formula & space group & case & theory & result \\
\hline
Li$_3$Al$_2$GaO$_6$ & C2/m, No. 12 & - & r²SCAN+D3(BJ)-ATM & hole effective mass m$_h$* harmonically averaged over directions 1.335 m_0; shear modulus (VRH average) 107.7 GPa; Young's modulus (Voigt–Reuss–Hill average) 262.2 GPa; largest normal-mode wavenumber at the simulation cell's Brillouin-zone center 680.7 cm^-1 \\
CaAl2Si2-type BaCd$_2$As$_2$ (10-11) surface & P-3m1, No. 164 & t$_{film}$ = 6.9 Å & HSE06@PBE & E$_{vac}$ − E$_{CBM}$ 3.43 eV \\